Simulation summary

CrPd4Pt [Pmmm] was studied in r2SCAN, where its mean Bader basin volume (Cr) equals 10.9 Å³, its mean Bader basin volume (Pd) equals 15.3 Å³ and its mean Bader basin volume (Pt) equals 16.6 Å³.

Within r2SCAN+U, nickel fluorosilicate (NiSiF6) [R-3] is found to have a mean Bader basin volume (Ni) of 8.7 Å³, a mean Bader basin volume (Si) of 2.3 Å³ and a mean Bader basin volume (F) of 12.5 Å³.